Calculated properties

AlAs:Sn (F-43m, N_Sn = 6.8×10²⁰ cm⁻³, 3.12% of Al sites), regularly spaced neutral dopants, constrained to the pristine r2SCAN cell, no SO coupling by HSE06 on r²SCAN geometries (remark: not checked against measurements; its carriers are neither clearly free nor bound) -> mean energy of the majority-spin Sn s level in the conduction band (above the valence band edge) 2.24 eV, bottom of the majority-spin Sn s level in the conduction band (above the valence band edge) 2.24 eV, top of the majority-spin Sn s level in the conduction band (above the valence band edge) 2.24 eV, filling of the majority-spin Sn s level in the conduction band 98 %, share on Sn of the majority-spin Sn s level in the conduction band 30 %